Ba-substituted Ruddlesden-Popper Sr2TiO4 (1 Ba on Sr sites per 4 f.u.), stress-free, space group P4mm, the ideal Ruddlesden-Popper cell's axes a ≤ b
functional: DFT-LDA
remark: the same calculation in PBEsol on the r2SCAN+rVV10 structure missed its lab check
optical relative permittivity parallel to a: 5.18
ε_∞ (E ∥ b): 5.18
high-frequency relative permittivity parallel to the c axis: 4.88

Zr-alloyed anatase TiO2 with 1 Zr on the Ti sublattice per 8 formula units, (101) film at -2% biaxial strain, space group Cm, the ideal anatase cell's axes
functional: GGA-PBEsol
remark: the same calculation in PBEsol on the r2SCAN+rVV10 structure missed its lab check
optical relative permittivity parallel to a: 6.29
ε_∞ (E ∥ b): 6.66
high-frequency relative permittivity parallel to the c axis: 5.87

Ruddlesden-Popper Sr4Hf3O10, stress-free, space group P21/c, the ideal Ruddlesden-Popper cell's axes a ≤ b
functional: GGA-PBEsol
remark: the same calculation in PBEsol on the r2SCAN+rVV10 structure missed its lab check; the Ruddlesden-Popper cell can't hold tilts that may lower it
optical relative permittivity parallel to a: 4.28
ε_∞ (E ∥ b): 4.28
high-frequency relative permittivity parallel to the c axis: 4.25

rutile TiO2 with 1 Mg_Ti and 1 V_O per 8-f.u. cell, lowest arrangement found, (101) film clamped to the lattice of RuO2, space group P1, the ideal rutile cell's axes
functional: GGA-PBEsol
remark: the same calculation in PBEsol on the r2SCAN+rVV10 structure missed its lab check; for one orientation of the dopants
optical relative permittivity parallel to a: 6.18
ε_∞ (E ∥ b): 6.04
high-frequency relative permittivity parallel to the c axis: 6.84

rutile-based superlattice of TiO2 and HfO2 layered parallel to the (110) plane, 2 and 1 cation planes in turn, stress-free, space group P-1, the ideal rutile cell's axes a ≤ b
functional: GGA-PBEsol
remark: the same calculation in PBEsol on the r2SCAN+rVV10 structure missed its lab check; the rutile cell can't hold a distortion that may lower it
optical relative permittivity parallel to a: 5.75
ε_∞ (E ∥ b): 5.69
high-frequency relative permittivity parallel to the c axis: 6.87

SrHfO3 (perovskite), (001) film at -2% biaxial strain, space group P21/m, pseudocubic axes a ≤ b
functional: GGA-PBEsol
remark: the same calculation in PBEsol on the r2SCAN+rVV10 structure missed its lab check
optical relative permittivity parallel to a: 4.44
ε_∞ (E ∥ b): 4.42
high-frequency relative permittivity parallel to the c axis: 4.49

(Al + F)-doped rutile TiO2 (16-f.u. cell, 1 Ti replaced with Al, 1 O replaced with F), lowest arrangement found, stress-free, space group Cm, the ideal rutile cell's axes a ≤ b
functional: DFT-LDA
remark: the same calculation in PBEsol on the r2SCAN+rVV10 structure missed its lab check
optical relative permittivity parallel to a: 6.84
ε_∞ (E ∥ b): 6.84
high-frequency relative permittivity parallel to the c axis: 8.21

Si-doped SrTiO3 perovskite (1 Si replacing Ti per 4 f.u.), stress-free, space group P4/m, pseudocubic axes a ≤ b ≤ c
functional: PBEsol on r2SCAN+rVV10 geometries
remark: this method missed its lab check
optical relative permittivity parallel to a: 5.78
ε_∞ (E ∥ b): 5.78
high-frequency relative permittivity parallel to the c axis: 5.72